DFT (r2SCAN) gives rhombohedral Cu2InBa (#160) a density of states within about 0.2 eV of the Fermi energy of 0.514 states/eV per atom, a mean Fermi speed of 5.029 10⁵ m/s, an unscreened plasma energy averaged over polarisation directions of 4.541 eV, a bare in-plane plasma frequency ωp,ab of 5.345 eV, an unscreened plasma frequency along c of 2.173 eV and an orientation-averaged ρλ product of 19.64 10⁻¹⁶ Ω m².
DFT (LDA) predicts that tetragonal Mo5V3 (#123) (biaxial ε∥ = -1.5%, (001) plane) has a density of states within about 0.2 eV of the Fermi energy of 0.569 states/eV per atom.
DFT (LDA) predicts that cubic RuW3 (#225) has a density of states within about 0.2 eV of the Fermi energy of 1.030 states/eV per atom and a mean Fermi speed of 4.204 10⁵ m/s.
DFT (r2SCAN) gives orthorhombic Al3Ni5 (#65) a density of states within about 0.2 eV of the Fermi energy of 0.468 states/eV per atom, an arithmetic mean of the Voigt and Reuss shear moduli of 86.74 GPa, a modulus of elasticity (Hill average) of 225.4 GPa, a Hill-averaged Poisson ratio of 0.299, an isotropic aggregate VP of 6.645 km s⁻¹ and a speed of sound (shear waves, polycrystal) of 3.557 km s⁻¹. Measurements on Al3Ni5 (Cmmm) find a Young's modulus of 196 GPa.
DFT (PBEsol) predicts that orthorhombic GaTa (#63) has a density of states within about 0.2 eV of the Fermi energy of 0.228 states/eV per atom and a mean Fermi speed of 5.178 10⁵ m/s.
DFT (r2SCAN) predicts that tetragonal Mo3TiTa2 (#123) has a density of states within about 0.2 eV of the Fermi energy of 1.104 states/eV per atom, an unscreened plasma energy averaged over polarisation directions of 7.363 eV, a bare in-plane plasma frequency ωp,ab of 7.585 eV, an unscreened plasma frequency along c of 6.896 eV, an orientation-averaged ρλ product of 5.631 10⁻¹⁶ Ω m² and a ρ0λ within the basal plane of 5.293 10⁻¹⁶ Ω m².
AM05 predicts that tetragonal Ga2Ag2Sc (#139) (lattice fixed to that of YAg2Ga2) has a density of states within about 0.2 eV of the Fermi energy of 0.592 states/eV per atom.
DFT (PBEsol) predicts that TiW2CN2 (P3m1) has a density of states within about 0.2 eV of the Fermi energy of 0.371 states/eV per atom, an arithmetic mean of the Voigt and Reuss shear moduli of 229.6 GPa, a modulus of elasticity (Hill average) of 565.0 GPa, a c11 of 653.0 GPa, a c12 of 221.2 GPa and a c13 of 151.2 GPa.
hybrid DFT (HSE06) predicts that ScZrN (P-6m2) (-1.5% biaxial strain in the (11-20) plane) has a density of states within about 0.2 eV of the Fermi energy of 0.218 states/eV per atom, a strain energy per atom of 6.522 meV atom⁻¹ and a half-trace of the in-plane stress tensor (compression negative) of -4.553 GPa.
DFT (PBEsol) predicts that hexagonal Pb5Mg (#189) has a density of states within about 0.2 eV of the Fermi energy of 0.540 states/eV per atom.
HSE06+D3(BJ) predicts that HfTiSe2Te2 (P2/m) (-1% uniaxial strain along [010]) has a density of states within about 0.2 eV of the Fermi energy of 0.160 states/eV per atom, a strain energy per atom of 0.894 meV atom⁻¹ and an applied uniaxial stress (σ > 0 for tension) of -1.000 GPa.
hybrid DFT (HSE06) gives orthorhombic Mo2WC3 (#38) a density of states within about 0.2 eV of the Fermi energy of 0.141 states/eV per atom.
r2SCAN+SOC gives tetragonal InMgCa (#129) a density of states within about 0.2 eV of the Fermi energy of 0.409 states/eV per atom.
MS-B86bl gives ZrSi2 (Cmcm) (+3% uniaxial strain along [100]) a density of states within about 0.2 eV of the Fermi energy of 0.261 states/eV per atom, a strain energy per atom of 8.945 meV atom⁻¹ and an applied uniaxial stress (σ > 0 for tension) of 5.657 GPa.
vdW-DF3-opt2 gives orthorhombic W2VTiN2 (#44) a density of states within about 0.2 eV of the Fermi energy of 0.483 states/eV per atom.
HSE06+D3(BJ) predicts that 1T-niobium(IV) telluride (-0.5% [1-100] uniaxial strain) has a density of states within about 0.2 eV of the Fermi energy of 0.496 states/eV per atom, a mean Fermi speed of 5.871 10⁵ m/s, a strain energy per atom of 0.195 meV atom⁻¹ and an applied uniaxial stress (σ > 0 for tension) of -0.518 GPa.
DFT (LDA) gives cubic ZnCuNiMg (#216) (at p = 7.5 GPa) a density of states within about 0.2 eV of the Fermi energy of 0.376 states/eV per atom and a mean Fermi speed of 8.433 10⁵ m/s.
DFT (r2SCAN) gives half-Heusler CuCdSb a density of states within about 0.2 eV of the Fermi energy of 0.279 states/eV per atom, a mean Fermi speed of 8.360 10⁵ m/s, an unscreened plasma energy averaged over polarisation directions of 4.943 eV and an orientation-averaged ρλ product of 17.76 10⁻¹⁶ Ω m².
r2SCAN+SOC gives ScZrPd4Ga2 (P-6m2) a density of states within about 0.2 eV of the Fermi energy of 0.604 states/eV per atom.
DFT (r2SCAN) predicts that TiCu2Al (P63/mmc) has a density of states within about 0.2 eV of the Fermi energy of 0.402 states/eV per atom.
DFT (PBEsol) gives InB3P3As (P3m1) a density of states within about 0.2 eV of the Fermi energy of 0.196 states/eV per atom.
PBEsol+SOC gives tetragonal ZnTiSc2N (#123) a density of states within about 0.2 eV of the Fermi energy of 0.507 states/eV per atom.
LDA+SOC gives tetragonal Au2CaBa (#123) a density of states within about 0.2 eV of the Fermi energy of 0.731 states/eV per atom.
hybrid DFT (HSE06) predicts that tetragonal NiPtLa2N (#123) has a density of states within about 0.2 eV of the Fermi energy of 0.381 states/eV per atom, an arithmetic mean of the Voigt and Reuss shear moduli of 41.33 GPa, a modulus of elasticity (Hill average) of 110.3 GPa, a c11 of 180.4 GPa, a c12 of 80.75 GPa and a c13 of 60.85 GPa.
optB86b-vdW predicts that trigonal Ru3P2 (#164) has a density of states within about 0.2 eV of the Fermi energy of 0.545 states/eV per atom.
hybrid DFT (HSE06) gives InCu2Sb (Pmmm) a density of states within about 0.2 eV of the Fermi energy of 0.304 states/eV per atom and a mean Fermi speed of 11.86 10⁵ m/s.
LAK gives trigonal In3PSb2 (#156) a density of states within about 0.2 eV of the Fermi energy of 0.026 states/eV per atom.
SCAN+rVV10 gives tetragonal Ga2Re2YC (#123) (lattice fixed to that of YMn2Ga2C) a density of states within about 0.2 eV of the Fermi energy of 0.413 states/eV per atom.
DFT (r2SCAN) predicts that orthorhombic NiSbO2 (#20) has a density of states within about 0.2 eV of the Fermi energy of 0.119 states/eV per atom, a near-EF spin polarization of -70.54 % and a maximum local spin moment of 1.050 μ_B.
DFT (LDA) gives tetragonal AuIr2Y3 (#123) a density of states within about 0.2 eV of the Fermi energy of 0.552 states/eV per atom.
r2SCAN+rVV10 gives rhombohedral Ag3Pt2 (#166) a density of states within about 0.2 eV of the Fermi energy of 0.356 states/eV per atom.
DFT (LDA) predicts that orthorhombic CoB (cobalt monoboride) (#62) (biaxial ε∥ = -1.6%, (001) plane) has a density of states within about 0.2 eV of the Fermi energy of 0.187 states/eV per atom.